one Y atom on free-standing monolayer 1T-TiS2 with one S vacancy in the upper face, at the transition state for passing through by r2SCAN+rVV10 → deformation energy of the sheet 4.74 eV